First-principles data

With HSE06 hybrid DFT, we obtain for a Ge dangling bond (backed by three Ge) near the interface of GeO2 on Ge(001) (1.5 Å into the Ge from interface 2, total charge -1, reaction: Ge-H → bare Ge + H in a nearby bond) (remark: one path at one site in one model; the bonds that change differ from those named; not checked against measurements) an energy of the transition state relative to the neutral passivated site alone and an electron at the conduction edge of Ge of 1.68 eV.